Simulation summary

LaY2PuO8 [Cmmm]
functional: DFT (r2SCAN)
net spin moment: 0.00 Bohr magnetons per atom

triclinic FeO6WZn2 [P1]
functional: r²SCAN+U
net spin moment: 0.00 Bohr magnetons per atom

tetragonal CrSb2Ti4 [I4/mcm]
functional: DFT (r2SCAN)
net spin moment: 0.04 Bohr magnetons per atom

La2Fe2C3 [C2/m]
functional: DFT (r2SCAN)
net spin moment: 0.00 Bohr magnetons per atom

Cr3B7O13F [F-43c]
functional: r²SCAN+U
net spin moment: 0.00 Bohr magnetons per atom

monoclinic CrPu2Rb3Se6 [C2/m]
functional: r²SCAN+rVV10
net spin moment: 1.08 Bohr magnetons per atom

tetragonal Ba2CeF8K [I-4m2]
functional: r²SCAN+U
net spin moment: 0.08 Bohr magnetons per atom

tetragonal BiEuO8V2 [I-4m2]
functional: DFT (r2SCAN)
net spin moment: 0.00 Bohr magnetons per atom

Cu4S2Cl5 [P-1]
functional: DFT (r2SCAN)
net spin moment: 0.00 Bohr magnetons per atom

hexagonal PdRh5V3 [P63/mcm]
functional: DFT (r2SCAN)
net spin moment: 0.22 Bohr magnetons per atom

MgMnCr4Se8 [F-43m]
functional: DFT (r2SCAN)
net spin moment: 1.21 Bohr magnetons per atom

Zr4CrZn3 [P4/mmm]
functional: DFT (r2SCAN)
net spin moment: 0.19 Bohr magnetons per atom

NaCuPd2F8 [P-1]
functional: DFT (r2SCAN)
net spin moment: 0.00 Bohr magnetons per atom

orthorhombic FeGe4La2Pd [Amm2]
functional: DFT (r2SCAN)
net spin moment: 0.00 Bohr magnetons per atom

triclinic Fe3Li4O16Sn2V3 [P1]
functional: r²SCAN+U
net spin moment: 0.00 Bohr magnetons per atom

La8Co3Pt [P1]
functional: DFT (r2SCAN)
net spin moment: 0.00 Bohr magnetons per atom

orthorhombic B4Co2Cr [Immm]
functional: DFT (r2SCAN)
net spin moment: 0.00 Bohr magnetons per atom

trigonal Cd2F9Fr3K [P-3m1]
functional: DFT (r2SCAN)
net spin moment: 0.07 Bohr magnetons per atom

trigonal Cl6NaRbRh [P312]
functional: r²SCAN+rVV10
net spin moment: 0.00 Bohr magnetons per atom

orthorhombic As3Fe2Mn3Rh [Amm2]
functional: DFT (r2SCAN)
net spin moment: 1.61 Bohr magnetons per atom

tetragonal BiRuV [P4/nmm]
functional: r²SCAN+rVV10
net spin moment: 0.00 Bohr magnetons per atom

spinel CrCuS4Ti [Imma]
functional: DFT (r2SCAN)
net spin moment: 0.00 Bohr magnetons per atom

rhombohedral Np3S8Tl4Y [R-3m]
functional: r²SCAN+rVV10
net spin moment: 0.00 Bohr magnetons per atom

CuC10N2H8I2Cl2 [P-1]
functional: r²SCAN+rVV10
net spin moment: 0.00 Bohr magnetons per atom

tetragonal CrCuPt2 [I4/mmm]
functional: DFT (r2SCAN)
net spin moment: 0.00 Bohr magnetons per atom

monoclinic CdI4Mn [C2/m]
functional: r²SCAN+U+rVV10
net spin moment: 0.00 Bohr magnetons per atom

tetragonal Co3Cr2Zn [P4/mmm]
functional: DFT (r2SCAN)
net spin moment: 1.00 Bohr magnetons per atom

rhombohedral Ru3Si2V2 [R3m]
functional: DFT (r2SCAN)
net spin moment: 0.00 Bohr magnetons per atom

Cr2Mn4Ga3C3 [C2/c]
functional: DFT (r2SCAN)
net spin moment: 0.00 Bohr magnetons per atom

rhombohedral Co5Ni12Y2 [R-3m]
functional: DFT (r2SCAN)
net spin moment: 0.80 Bohr magnetons per atom

orthorhombic IrO5Sr2 [Pnma]
functional: DFT (r2SCAN)
net spin moment: 0.00 Bohr magnetons per atom

Ba2CuBr6 [P21/c]
functional: r²SCAN+rVV10
net spin moment: 0.11 Bohr magnetons per atom